{"compound": "Y2AlN3", "space_group": "Immm", "method": "HSE06", "theoretical bandgap energy [eV]": 1.65}
{"compound": "cubic potassium hexachlorostannate(IV) (K2SnCl6)", "space_group": "Fm-3m, #225", "method": "HSE06@PBE", "theoretical bandgap energy [eV]": 3.62}
{"compound": "Sc2Te3", "space_group": "R-3m", "method": "r2SCAN+rVV10", "theoretical bandgap energy [eV]": 0.45}
{"compound": "monoclinic CDP", "space_group": "P21/m, #11", "system": "biaxial ε∥ = -1.5%, (001) plane", "method": "HSE06@PBE", "theoretical bandgap energy [eV]": 6.96}